Relaxed structures from a DFT study of an O vacancy near the interface of Hf0.5Zr0.5O2/SiO2 on Si(001)

They can include metastable forms and reference structures, such as a clean host or a free molecule. Learned potentials proposed many of the starting structures, and made any amorphous part.

A periodic cell (H4Hf17O129Si122Zr16, charge +2), relaxed in r2SCAN:
288
Lattice="10.8885 0 0 0 10.8885 0 1.0861 -0.355 38.0228" pbc="T T T"
O 2.717 2.73 0.085
Si 3.845 3.903 0.239
O 8.17 8.194 0.214
Si 1.444 7.326 0.288
Si 3.832 9.361 0.291
Si 1.476 1.711 0.399
Si 7.098 6.989 0.517
Si 9.268 9.376 0.474
Si 7.332 1.881 0.57
Si 9.036 3.611 0.6
Si 2.642 5.551 1.454
Si 2.686 0.051 1.599
Si 5.479 2.858 1.638
Si 5.403 8.195 1.618
Si 8.23 0.128 1.792
Si 10.831 2.745 1.81
Si 8.184 5.415 1.827
Si 10.858 8.293 1.794
Si 4.118 1.408 2.953
Si 1.362 4.201 2.986
Si 4.048 6.831 2.966
Si 6.787 9.574 3.011
Si 9.584 6.8 3.11
Si 1.405 9.632 3.088
Si 9.617 1.346 3.219
Si 6.758 4.142 3.152
Si 2.757 2.794 4.317
Si 5.452 0.057 4.379
Si 5.398 5.518 4.435
Si 2.759 8.215 4.384
Si 8.177 8.209 4.382
Si 10.969 0.019 4.538
Si 8.182 2.757 4.451
Si 10.958 5.493 4.46
Si 6.823 1.389 5.773
Si 1.447 1.451 5.787
Si 4.079 4.117 5.764
Si 9.568 4.126 5.793
Si 1.418 6.871 5.782
Si 6.821 6.867 5.772
Si 9.552 9.532 5.794
Si 4.122 9.576 5.766
Si 8.205 0.038 7.12
Si 2.789 0.069 7.146
Si 5.477 2.77 7.112
Si 2.763 5.504 7.131
Si 8.204 5.499 7.136
Si 5.494 8.234 7.148
Si 10.931 8.192 7.149
Si 10.946 2.779 7.151
Si 4.168 1.418 8.512
Si 9.57 1.396 8.48
Si 6.845 4.115 8.485
Si 1.417 4.16 8.5
Si 4.143 6.841 8.495
Si 9.578 6.844 8.522
Si 1.414 9.568 8.484
Si 6.88 9.581 8.509
Si 10.915 0.016 9.828
Si 2.82 2.825 9.835
Si 8.207 2.751 9.847
Si 2.805 8.223 9.848
Si 5.553 0.068 9.868
Si 5.512 5.484 9.859
Si 10.949 5.491 9.881
Si 8.229 8.219 9.881
Si 1.433 1.413 11.067
Si 9.554 4.12 11.197
Si 6.862 6.847 11.225
Si 1.448 6.867 11.217
Si 4.223 9.565 11.196
Si 6.899 1.398 11.287
Si 4.189 4.142 11.272
Si 9.575 9.576 11.271
Si 2.843 0.121 12.395
Si 10.945 2.694 12.432
Si 8.22 5.5 12.581
Si 2.844 5.56 12.599
Si 5.566 8.218 12.637
Si 10.989 8.225 12.585
Si 8.212 0.008 12.702
Si 5.56 2.773 12.659
Si 1.425 4.075 13.707
Si 1.56 9.647 13.757
Si 4.17 1.338 13.916
Si 9.687 1.358 13.935
Si 9.626 6.854 13.932
Si 6.91 4.15 14.04
Si 4.152 6.94 14.056
Si 6.901 9.519 14.164
Si 2.54 2.558 15.059
Si 10.843 5.226 15.066
Si 0.47 0.233 15.187
Si 8.642 3.008 15.193
Si 3.187 8.802 15.21
Si 4.99 10.438 15.237
Si 5.765 5.798 15.328
Si 8.157 7.885 15.477
O 1.47 1.453 15.624
O 9.749 4.134 15.683
O 6.967 6.813 15.768
H 0.755 5.862 16.137
O 3.036 3.37 16.381
O 8.122 2.227 16.533
H 5.248 -0.006 16.637
O 11.136 10.3 16.596
O 2.41 8.671 16.679
O 5.074 5.435 16.758
O 8.839 8.113 16.97
Si 1.228 9.395 17.54
Si 2.581 3.409 17.932
Si 7.848 2.755 18.034
O 6.465 3.592 17.961
O 1.054 4 18.043
O 9.998 5.942 17.995
Si 5.29 4.683 18.159
Si 9.741 7.532 18.197
O 11.169 8.286 18.238
O 2.673 1.914 18.524
O 9.225 3.497 18.518
Si 10.499 4.524 18.618
O 3.804 4.224 18.655
O 1.946 10.273 18.7
O 7.473 1.535 19.003
O 5.916 5.618 19.336
Si 2.086 0.785 19.496
O 8.993 7.756 19.658
O 0.603 1.316 19.912
O 6.709 10.102 20.011
O 10.776 4.778 20.192
Si 7.577 0.575 20.276
O 9.17 0.268 20.464
O 2.981 0.616 20.838
Si 6.434 5.224 20.819
Si 10.434 1.045 21.071
O 7.896 4.596 21.078
Si 9.258 8.02 21.238
Hf 6.072 8.81 21.323
O 5.383 4.157 21.486
O 6.431 6.686 21.551
O 10.461 8.963 21.569
O 7.139 1.242 21.678
O 3.358 5.763 21.736
Zr 9.797 4.492 21.808
O 10.091 2.427 21.925
O 4.229 8.246 21.999
O 9.415 6.623 22.116
O 7.926 8.607 22.079
O 2.939 3.159 22.198
Si 3.993 4.366 22.243
O 1.631 7.674 22.222
O 11.098 0.294 22.357
Si 3.101 7.178 22.452
O 5.491 10.275 22.614
Hf 3.223 1.047 22.736
Zr 0.766 9.239 23.14
O 11.393 4.807 23.169
O 2.662 9.997 23.305
Zr 7.662 6.64 23.374
Hf 6.673 0.852 23.556
O 4.966 1.921 23.6
O 1.695 1.813 23.76
O 3.946 4.573 23.913
O 6.546 5.005 23.889
Hf 10.529 1.56 23.961
O 8.508 1.967 24.048
O 8.95 4.88 23.98
O 3.418 7.183 24.129
O 5.957 7.599 24.14
Hf 1.939 3.825 24.193
Zr 4.52 9.196 24.169
O 11.575 7.852 24.744
Zr 10.541 6.034 24.754
O 8.832 7.468 24.834
O 10.741 10.649 24.797
O 6.359 10.142 24.931
Zr 7.623 3.614 25.07
Hf 5.122 5.918 25.057
O 3.82 0.296 25.152
O 11.097 3.078 25.296
O 1.492 5.474 25.506
O 6.666 1.679 25.57
Zr 4.627 2.204 25.737
O 2.795 3.026 25.956
O 5.689 4.021 26.029
Hf 2.233 7.312 26.086
O 3.801 8.744 26.11
O 6.823 6.272 26.383
O 3.861 6.038 26.621
O 8.761 9.75 26.594
O 9.909 6.011 26.667
Hf 8.434 7.576 26.821
Hf 10.659 10.459 26.827
Zr 6.95 10.636 26.792
O 1.586 0.791 26.947
O 8.117 3.738 26.981
O 1.371 9.12 26.97
Zr 3.153 10.469 26.978
O 10.066 1.478 27.119
Hf 1.052 2.736 27.181
O 4.829 0.911 27.416
O 6.685 8.768 27.627
Zr 6.611 4.918 27.946
O 7.418 1.146 28.22
O 1.939 6.843 28.154
O 10.074 7.906 28.166
O 10.518 3.926 28.257
O 2.359 3.772 28.422
Hf 9.01 2.507 28.455
O 5.002 3.692 28.573
Zr 3.467 5.49 28.597
O 8.15 6.153 28.624
Hf 10.078 5.852 28.808
O 5.347 6.41 28.955
O 2.86 9.69 28.995
O 10.732 10.34 28.962
Zr 0.923 8.537 29.073
Zr 5.745 1.9 29.232
O 1.016 1.862 29.463
O 7.418 3.452 29.48
Hf 6.056 8.282 29.468
O 5.599 10.411 29.676
O 3.878 1.471 29.959
Hf 2.48 2.918 30.275
O 11.154 6.932 30.306
O 9.361 1.844 30.37
O 2.963 5.125 30.524
O 7.67 8.129 30.511
Hf 3.81 10.348 30.548
Zr 10.994 0.486 30.697
O 9.703 4.628 30.807
O 4.626 8.423 30.924
O 0.965 9.32 31.054
O 5.97 2.488 31.323
Zr 8.041 3.212 31.485
O 2.107 0.832 31.663
O 1.194 3.575 31.78
Si 10.719 4.404 32.028
Si 7.923 8.408 32.075
O 3.637 3.343 32.151
O 7.227 4.936 32.174
Hf 11.335 7.718 32.156
O 2.575 7.192 32.375
O 7.599 9.956 32.366
O 10.015 0.13 32.478
O 9.392 7.948 32.539
Si 4.97 2.565 32.599
Zr 2.671 5.122 32.585
O 11.386 5.708 32.713
O 3.395 9.805 32.674
O 7.88 1.693 32.751
O 6.676 7.59 32.854
Hf 4.334 7.957 32.896
Si 8.507 0.245 33.044
Si 2.903 0.424 33.034
O 4.405 1.091 32.998
O 9.849 3.531 33.126
O 4.906 5.943 33.107
Si 6.56 5.934 33.209
O 5.518 3.32 33.939
O 2.044 0.631 34.36
O 1.019 7.917 34.537
O 2.501 5.532 34.595
O 7.428 5.877 34.589
O 8.269 0.013 34.654
Si 10.054 3.32 34.776
O 3.685 7.934 34.839
O 11.578 2.767 35.074
Si 2.398 7.037 35.089
O 8.829 2.444 35.312
O 3.492 2.504 35.341
Si 5.12 2.777 35.44
O 9.782 4.792 35.378
Si 2.003 1.829 35.471
Si 7.813 1.208 35.644
O 6.207 1.561 35.608
Si 8.66 5.938 35.639
O 9.642 7.257 35.598
Si 11.057 7.899 35.966
O 1.598 7.011 36.642
O 5.357 3.816 36.67
O 1.844 1.165 36.932
O 10.95 9.184 36.915
O 7.94 5.91 37.078
H 5.516 9.577 37.079
O 8.125 0.774 37.155
H 10.621 3.644 37.285
O 3.735 7.939 37.807

A periodic cell (H4Hf17O129Si122Zr16), relaxed in r2SCAN:
288
Lattice="10.8885 0 0 0 10.8885 0 1.0861 -0.355 38.0228" pbc="T T T"
Si 3.448 9.227 0.046
O 2.834 2.712 0.132
Si 2.032 7.261 0.077
O 8.374 8.058 0.174
Si 4 3.857 0.266
Si 9.461 9.267 0.263
Si 1.552 1.732 0.412
O 5.005 8.892 0.442
Si 7.309 6.87 0.5
Si 7.493 1.778 0.552
Si 9.187 3.525 0.569
Si 2.696 -0.014 1.546
Si 2.951 5.577 1.504
Si 0.276 8.148 1.478
Si 5.647 2.769 1.621
Si 8.462 0.005 1.709
Si 5.732 8.082 1.682
Si 0.082 2.762 1.844
Si 8.373 5.308 1.802
Si 4.241 1.307 2.874
Si 1.556 4.216 2.962
Si 4.279 6.81 3.021
Si 9.817 6.782 2.953
Si 1.459 9.529 3.005
Si 7.017 9.546 3.02
Si 6.905 4.086 3.13
Si 9.755 1.294 3.18
Si 5.602 0.007 4.337
Si 2.914 2.735 4.261
Si 8.405 8.145 4.325
Si 2.888 8.193 4.339
Si 8.319 2.699 4.426
Si 0.221 5.484 4.409
Si 5.596 5.475 4.454
Si 0.209 10.837 4.495
Si 1.593 1.391 5.73
Si 4.229 4.063 5.732
Si 9.721 4.089 5.739
Si 7.029 6.824 5.746
Si 4.265 9.533 5.727
Si 6.95 1.345 5.75
Si 1.563 6.842 5.753
Si 9.702 9.482 5.782
Si 2.933 0.025 7.113
Si 8.329 -0.016 7.094
Si 5.612 2.725 7.098
Si 11.089 2.727 7.098
Si 8.368 5.445 7.12
Si 2.9 5.454 7.093
Si 5.647 8.183 7.1
Si 11.08 8.151 7.138
Si 9.7 1.354 8.443
Si 4.293 1.376 8.494
Si 1.546 4.111 8.465
Si 6.981 4.075 8.463
Si 4.283 6.795 8.457
Si 9.721 6.801 8.508
Si 1.555 9.532 8.466
Si 7.002 9.535 8.487
Si 5.671 0.021 9.849
Si 11.04 -0.024 9.805
Si 8.333 2.702 9.825
Si 2.937 2.779 9.816
Si 5.636 5.439 9.838
Si 2.938 8.175 9.823
Si 11.079 5.438 9.861
Si 8.35 8.17 9.861
Si 1.544 1.376 11.059
Si 9.668 4.078 11.18
Si 1.571 6.82 11.195
Si 6.974 6.807 11.21
Si 4.335 9.528 11.182
Si 9.692 9.534 11.249
Si 7.013 1.355 11.267
Si 4.304 4.101 11.254
Si 2.948 0.079 12.39
Si 11.047 2.652 12.426
Si 5.666 2.727 12.645
Si 2.952 5.514 12.59
Si 8.325 5.454 12.57
Si 5.666 8.175 12.622
Si 11.098 8.172 12.565
Si 8.317 -0.04 12.684
Si 1.52 4.039 13.704
Si 1.653 9.604 13.745
Si 4.266 1.308 13.917
Si 9.77 1.322 13.927
Si 9.722 6.813 13.924
Si 6.999 4.114 14.032
Si 4.241 6.913 14.047
Si 6.992 9.478 14.147
Si 2.618 2.518 15.064
Si 10.928 5.182 15.067
Si 0.547 0.184 15.167
Si 8.718 2.965 15.198
Si 3.267 8.773 15.22
Si 5.083 10.399 15.23
Si 5.839 5.763 15.321
Si 8.236 7.846 15.463
O 1.558 1.394 15.605
O 9.835 4.085 15.679
O 7.053 6.764 15.763
H 0.83 5.813 16.148
O 3.056 3.325 16.407
O 8.179 2.197 16.538
H 5.357 -0.052 16.63
O 11.197 10.259 16.576
O 5.112 5.42 16.741
O 2.486 8.663 16.693
O 8.903 8.101 16.954
Si 1.283 9.373 17.547
O 6.489 3.577 17.913
Si 7.867 2.736 18.033
Si 2.591 3.385 17.958
O 10.028 5.928 17.996
O 1.071 3.993 18.072
Si 5.314 4.663 18.147
Si 9.782 7.519 18.202
O 11.222 8.257 18.231
O 9.235 3.488 18.52
O 2.661 1.904 18.578
O 3.828 4.207 18.644
Si 10.51 4.514 18.649
O 1.966 10.267 18.712
O 7.458 1.532 19.006
O 5.928 5.588 19.328
Si 2.066 0.768 19.546
O 9.011 7.762 19.641
O 11.453 1.273 19.927
O 6.653 10.113 20.019
O 10.751 4.773 20.22
Si 7.53 0.58 20.297
O 9.122 0.273 20.486
Si 6.391 5.226 20.842
O 2.94 0.606 20.893
Si 10.39 1.044 21.098
O 7.847 4.589 21.103
Si 9.221 8.029 21.235
Hf 6.01 8.832 21.353
O 5.315 4.179 21.497
O 6.379 6.701 21.54
O 10.416 8.978 21.57
O 7.079 1.253 21.686
O 3.293 5.772 21.743
Zr 9.753 4.5 21.845
O 10.046 2.437 21.928
O 4.161 8.257 21.969
O 9.358 6.633 22.109
O 7.883 8.62 22.061
O 2.88 3.161 22.216
O 1.568 7.684 22.224
Si 3.925 4.376 22.266
O 11.037 0.302 22.392
Si 3.04 7.193 22.453
O 5.422 10.302 22.625
Hf 3.166 1.062 22.806
O 11.33 4.815 23.195
Zr 0.702 9.242 23.167
O 2.592 9.993 23.324
Zr 7.608 6.666 23.387
Hf 6.604 0.881 23.581
O 4.912 1.961 23.619
O 1.622 1.832 23.791
O 3.871 4.594 23.929
O 6.482 5.041 23.889
Hf 10.459 1.571 24.005
O 8.885 4.898 23.982
O 8.437 1.989 24.052
O 3.363 7.206 24.125
O 5.896 7.635 24.119
Hf 1.868 3.843 24.242
Zr 4.454 9.221 24.188
O 11.502 7.853 24.75
O 10.653 -0.231 24.817
Zr 10.459 6.045 24.805
O 8.752 7.483 24.856
O 6.278 10.176 24.939
O 3.738 0.339 25.131
Zr 7.54 3.639 25.086
Hf 5.053 5.95 25.07
O 11.02 3.094 25.329
O 1.421 5.491 25.533
O 6.598 1.706 25.59
Zr 4.555 2.234 25.784
O 2.718 3.04 25.994
O 5.61 4.049 26.011
Hf 2.176 7.327 26.107
O 3.732 8.777 26.11
O 6.73 6.303 26.392
O 3.795 6.056 26.621
O 8.658 9.766 26.61
O 9.819 6.023 26.689
Zr 6.857 -0.228 26.822
Hf 8.335 7.6 26.864
Hf 10.561 10.464 26.864
O 1.486 0.808 26.952
O 8.022 3.772 26.988
O 1.291 9.138 26.959
Zr 3.05 10.492 26.988
O 9.962 1.491 27.138
Hf 0.959 2.751 27.249
O 4.729 0.919 27.422
O 6.542 8.818 27.639
Zr 6.515 4.952 27.973
O 1.905 6.889 28.149
O 9.978 7.938 28.153
O 7.306 1.164 28.253
O 10.413 3.947 28.287
Hf 8.901 2.53 28.474
O 4.918 3.698 28.546
O 2.26 3.802 28.451
O 8.052 6.188 28.633
Zr 3.374 5.504 28.651
Hf 9.983 5.88 28.864
O 5.242 6.433 28.962
O 2.792 9.727 28.978
O 10.634 10.358 28.961
Zr 0.841 8.533 29.093
Zr 5.626 1.912 29.283
O 0.931 1.904 29.465
O 7.322 3.493 29.495
Hf 5.813 8.355 29.479
O 5.441 10.492 29.732
O 3.751 1.533 29.993
O 11.101 6.939 30.248
Hf 2.368 2.992 30.347
O 9.272 1.899 30.37
O 7.423 8.198 30.467
O 2.92 5.118 30.553
Hf 3.641 10.388 30.606
Zr 10.909 0.511 30.691
O 9.597 4.702 30.842
O 4.444 8.488 30.983
O 0.923 9.372 31.015
O 5.857 2.538 31.34
Zr 7.948 3.266 31.507
O 1.996 0.884 31.697
O 1.078 3.678 31.82
Si 7.748 8.414 32.032
Si 10.611 4.519 32.078
O 3.512 3.378 32.23
O 7.093 4.977 32.164
O 9.206 7.856 32.318
Hf 11.202 7.861 32.26
O 9.903 0.142 32.409
O 2.434 7.202 32.412
O 7.494 9.969 32.373
Si 4.859 2.601 32.622
O 7.797 1.717 32.734
Zr 2.56 5.184 32.741
O 11.266 5.807 32.801
O 3.236 9.848 32.762
O 6.532 7.619 32.864
Si 8.415 0.26 33.019
O 4.304 1.113 32.997
Hf 4.113 7.985 33.036
Si 2.783 0.48 33.082
O 4.762 5.97 33.103
O 9.752 3.6 33.151
Si 6.412 5.968 33.208
O 5.474 3.326 33.947
O 11.229 8.728 34.042
O 1.946 0.756 34.4
O 8.241 0.057 34.634
O 7.231 5.848 34.609
O 2.599 5.354 34.745
Si 9.992 3.427 34.806
O 3.492 7.798 34.928
O 11.533 2.888 35.112
O 8.804 2.496 35.345
O 9.305 7.455 35.345
O 3.486 2.542 35.395
O 9.681 4.904 35.365
Si 1.961 1.944 35.512
Si 5.115 2.798 35.46
Si 10.781 8.166 35.477
Si 7.809 1.236 35.647
O 6.199 1.576 35.626
Si 8.534 6.05 35.57
Si 2.578 6.68 35.722
O 11.885 7.05 35.894
O 5.412 3.825 36.688
O 10.788 9.276 36.693
H 4.55 9.427 36.693
O 1.843 1.274 36.977
O 8.155 0.757 37.137
O 7.922 5.938 37.067
H 10.754 3.626 37.272

A periodic cell (H4Hf17O129Si122Zr16, charge +2), relaxed in HSE06:
288
Lattice="10.8885 0 0 0 10.8885 0 1.0861 -0.355 38.0228" pbc="T T T"
O 2.712 2.717 0.114
O 8.168 8.184 0.24
Si 3.844 3.882 0.254
Si 1.455 7.315 0.296
Si 3.836 9.353 0.312
Si 1.476 1.694 0.413
Si 7.096 6.983 0.531
Si 9.271 9.357 0.494
Si 7.33 1.866 0.586
Si 9.027 3.595 0.627
Si 2.645 5.538 1.464
Si 2.685 0.039 1.617
Si 5.403 8.185 1.636
Si 5.476 2.842 1.653
Si 8.228 0.112 1.802
Si 10.829 2.73 1.821
Si 8.176 5.404 1.841
Si 10.862 8.274 1.806
Si 4.116 1.394 2.966
Si 1.361 4.189 2.991
Si 4.046 6.817 2.976
Si 6.787 9.562 3.023
Si 9.583 6.785 3.118
Si 1.402 9.618 3.099
Si 9.614 1.331 3.226
Si 6.752 4.13 3.162
Si 2.754 2.783 4.322
Si 5.451 0.045 4.387
Si 5.394 5.506 4.444
Si 2.758 8.203 4.39
Si 8.178 8.197 4.388
Si 10.966 0.006 4.545
Si 8.181 2.746 4.453
Si 10.957 5.478 4.464
Si 1.445 1.44 5.788
Si 6.822 1.378 5.774
Si 4.076 4.105 5.769
Si 9.566 4.113 5.794
Si 1.416 6.859 5.784
Si 6.82 6.855 5.774
Si 9.551 9.519 5.798
Si 4.121 9.564 5.769
Si 8.204 0.029 7.119
Si 2.788 0.058 7.144
Si 5.476 2.759 7.111
Si 10.945 2.768 7.149
Si 2.761 5.494 7.13
Si 8.203 5.487 7.135
Si 5.494 8.223 7.146
Si 10.93 8.18 7.149
Si 4.166 1.407 8.509
Si 9.569 1.386 8.477
Si 1.415 4.15 8.495
Si 6.844 4.105 8.48
Si 4.142 6.832 8.491
Si 9.577 6.833 8.518
Si 1.414 9.557 8.479
Si 6.879 9.572 8.504
Si 10.914 0.006 9.819
Si 8.206 2.742 9.841
Si 2.818 2.816 9.826
Si 5.51 5.475 9.849
Si 2.805 8.215 9.842
Si 5.552 0.058 9.861
Si 10.949 5.482 9.873
Si 8.228 8.21 9.872
Si 1.431 1.404 11.055
Si 9.553 4.113 11.186
Si 6.859 6.84 11.211
Si 1.447 6.859 11.206
Si 4.224 9.556 11.188
Si 6.897 1.389 11.277
Si 4.187 4.134 11.26
Si 9.574 9.567 11.258
Si 2.844 0.116 12.38
Si 10.942 2.685 12.416
Si 5.557 2.766 12.643
Si 8.219 5.496 12.564
Si 2.846 5.555 12.586
Si 5.566 8.207 12.626
Si 10.987 8.217 12.569
Si 8.211 -0.003 12.687
Si 1.423 4.07 13.684
Si 1.561 9.64 13.735
Si 4.167 1.335 13.901
Si 9.682 1.35 13.917
Si 9.621 6.85 13.915
Si 6.907 4.147 14.015
Si 4.154 6.933 14.046
Si 6.903 9.507 14.147
Si 2.534 2.557 15.041
Si 10.833 5.215 15.037
Si 0.471 0.229 15.159
Si 8.631 3.001 15.17
Si 3.188 8.799 15.185
Si 4.99 10.429 15.208
Si 5.771 5.79 15.315
Si 8.157 7.88 15.469
O 1.464 1.451 15.589
O 9.736 4.127 15.645
O 6.966 6.81 15.747
H 0.733 5.841 16.12
O 3.009 3.371 16.368
O 8.107 2.234 16.514
H 5.251 -0.023 16.609
O 11.142 10.3 16.568
O 5.1 5.411 16.749
O 2.418 8.681 16.658
O 8.835 8.104 16.965
Si 1.234 9.402 17.515
Si 2.567 3.419 17.919
Si 7.85 2.746 18.02
O 6.452 3.558 17.978
O 1.05 4.022 18.049
O 10.008 5.955 18.005
Si 5.294 4.666 18.154
Si 9.748 7.543 18.193
O 11.174 8.297 18.212
O 2.645 1.928 18.516
O 9.215 3.512 18.487
O 3.799 4.223 18.633
Si 10.49 4.53 18.619
O 1.943 10.284 18.675
O 7.514 1.518 18.992
O 5.92 5.595 19.335
Si 2.068 0.79 19.479
O 9.024 7.777 19.663
O 0.581 1.298 19.905
O 6.706 10.107 20.015
O 10.739 4.754 20.199
Si 7.573 0.577 20.281
O 9.158 0.264 20.509
O 2.964 0.633 20.819
Si 6.423 5.216 20.826
Si 10.432 1.044 21.082
O 7.879 4.589 21.107
Si 9.258 8.013 21.251
Hf 6.069 8.803 21.317
O 5.359 4.169 21.494
O 6.417 6.679 21.55
O 10.439 8.957 21.639
O 7.111 1.255 21.668
O 3.342 5.787 21.746
Zr 9.779 4.49 21.818
O 10.092 2.426 21.934
O 4.234 8.26 22.009
O 9.398 6.608 22.114
O 7.915 8.581 22.075
O 2.92 3.187 22.204
O 1.64 7.713 22.227
Si 3.974 4.39 22.25
O 11.115 0.303 22.362
Si 3.101 7.203 22.461
O 5.53 10.249 22.631
Hf 3.186 1.072 22.715
O 11.358 4.808 23.184
Zr 0.778 9.259 23.158
O 2.679 10.021 23.311
Zr 7.647 6.639 23.371
Hf 6.658 0.863 23.55
O 4.93 1.897 23.598
O 1.68 1.839 23.756
O 3.933 4.593 23.915
O 6.538 5.015 23.904
Hf 10.522 1.576 23.964
O 8.931 4.891 23.992
O 8.494 1.985 24.054
O 3.415 7.207 24.135
O 5.953 7.6 24.148
Hf 1.926 3.844 24.206
Zr 4.525 9.21 24.178
Zr 10.522 6.05 24.749
O 11.56 7.865 24.741
O 10.741 -0.221 24.8
O 8.813 7.458 24.83
O 6.338 10.165 24.954
Zr 7.602 3.625 25.078
Hf 5.116 5.924 25.07
O 3.813 0.3 25.191
O 11.097 3.075 25.309
O 1.469 5.496 25.496
O 6.643 1.701 25.553
Zr 4.612 2.193 25.735
O 2.79 3.033 25.953
O 5.676 4.025 26.037
Hf 2.226 7.324 26.086
O 3.788 8.761 26.108
O 6.807 6.279 26.4
O 3.84 6.047 26.623
O 8.754 9.765 26.59
O 9.901 6.025 26.66
Zr 6.952 -0.244 26.797
Hf 8.425 7.581 26.819
Hf 10.659 10.471 26.83
O 1.586 0.792 26.959
O 8.095 3.748 26.983
O 1.369 9.13 26.976
Zr 3.147 10.474 26.991
O 10.067 1.485 27.134
Hf 1.05 2.737 27.191
O 4.816 0.94 27.424
O 6.691 8.792 27.632
Zr 6.606 4.926 27.949
O 7.395 1.164 28.213
O 1.947 6.861 28.158
O 10.076 7.911 28.157
O 10.508 3.932 28.257
O 2.358 3.785 28.425
Hf 8.997 2.516 28.455
O 5.008 3.712 28.591
Zr 3.463 5.501 28.596
O 8.146 6.159 28.616
Hf 10.074 5.863 28.793
O 5.334 6.422 28.946
O 2.855 9.697 29
O 10.736 10.341 28.961
Zr 0.92 8.545 29.065
Zr 5.734 1.918 29.231
O 1.02 1.87 29.478
O 7.413 3.456 29.488
Hf 6.045 8.296 29.468
O 5.584 10.413 29.665
O 3.884 1.485 29.972
Hf 2.483 2.933 30.278
O 11.149 6.942 30.291
O 9.358 1.845 30.36
O 2.962 5.133 30.516
O 7.656 8.148 30.514
Hf 3.806 10.358 30.552
Zr 10.99 0.49 30.685
O 9.702 4.613 30.83
O 4.63 8.439 30.935
O 0.958 9.321 31.036
O 5.975 2.49 31.331
Zr 8.042 3.215 31.484
O 2.098 0.826 31.664
O 1.21 3.595 31.788
Si 10.726 4.403 32.043
O 3.647 3.37 32.146
Hf 11.334 7.722 32.139
Si 7.926 8.418 32.074
O 7.236 4.923 32.202
O 2.58 7.198 32.379
O 7.605 9.961 32.377
O 10.019 0.13 32.456
O 9.397 7.957 32.523
Si 4.966 2.575 32.598
Zr 2.671 5.138 32.573
O 7.904 1.7 32.741
O 11.396 5.718 32.7
O 3.4 9.815 32.678
O 6.69 7.593 32.855
Hf 4.34 7.963 32.904
Si 8.52 0.252 33.04
Si 2.896 0.429 33.035
O 4.388 1.106 32.99
O 4.922 5.959 33.112
O 9.879 3.533 33.152
Si 6.574 5.941 33.219
O 5.505 3.312 33.949
O 2.04 0.636 34.361
O 2.505 5.535 34.578
O 7.44 5.895 34.6
O 1.026 7.913 34.557
O 8.289 0.023 34.65
Si 10.068 3.318 34.799
O 3.688 7.931 34.842
O 11.587 2.764 35.111
Si 2.403 7.033 35.087
O 8.844 2.437 35.322
O 3.5 2.481 35.362
Si 5.124 2.76 35.448
O 9.776 4.784 35.405
Si 2.009 1.817 35.489
Si 7.827 1.206 35.648
O 6.222 1.555 35.602
O 9.663 7.243 35.624
Si 8.665 5.938 35.656
Si 11.076 7.885 35.987
O 1.618 6.997 36.65
O 5.357 3.787 36.687
O 1.856 1.142 36.944
O 10.962 9.161 36.942
O 7.936 5.916 37.089
H 5.52 9.572 37.103
O 8.125 0.779 37.162
H 10.599 3.629 37.31
O 3.746 7.928 37.827
